First-principles data

r2SCAN+SOC gives the Ta-Ru-Al compound TaRu₃Al₂ [P4/mmm] an enthalpy of formation of -0.75 eV/atom.
HSE03 gives the (100) face of AsNaS₂ [C2/c] (13.2 Å slab) (remark: doubtful: it includes the strain energy of another functional's geometry) a surface energy γ of 0.23 J/m^2.
PBEsol gives a film with its surfaces parallel to the (100) planes of titanium cobalt germanide (TiCo₄Ge₆) (film thickness ~9 Å, plane indexed on the ordered lattice) a density of electronic states g(E) within roughly 0.2 eV on either side of the Fermi level of 0.742 states/eV per atom, a spin polarisation near the Fermi level of -14.28 % and a largest on-site spin moment of 0.771 Bohr magnetons.
WC gives a film with its surfaces parallel to the (0001) planes of Mo-Ru compound MoRu₂ (roughly 13 angstroms thick) a density of electronic states g(E) within roughly 0.2 eV on either side of the Fermi level of 0.991 states/eV per atom.
PBEsol predicts that a neutral O vacancy in PbVAsO6 [P312] (27-atom cell) has a calculated largest gap near EF of 0.805 eV and a calculated energy of the lowest unoccupied state relative to the highest occupied state of 0.079 eV.
r2SCAN+D3(BJ) predicts that an Arᵢ× center in niobium vanadium iodide (NbVI₆) [P3̄1m] (24-atom supercell, referenced to the pure elements) (remark: doubtful) has an E_f of 1.68 eV.
r2SCAN predicts that gold indium tin antimonide (AuIn₂Sn₂Sb) [R3̄m] has a cell parameter a of 5.426 Å, a unit cell dimension c of 18.16 Å, a crystal density of 8.456 g/cm^3, a mean distance to the closest neighbouring atom of 2.889 Å and a minimum distance between any two atoms of 2.711 Å.
r2SCAN gives a V_O× center in α-K₃NiO₂ (24-atom simulation cell) a mean outward displacement of first-shell atoms from the defect site of 0.009 Å and a displacement d_max of the most displaced host atom of 0.777 Å.